First-principles data

We ran r2SCAN+rVV10 with HSE06 band edges on S on As's site in BaAs2 (Pc) (site 2a at 0.72 0.15 0.25, in the growth that favours it most) (remark: further charges may be stable) and found that its defect formation energy at mid-gap is 1.88 eV.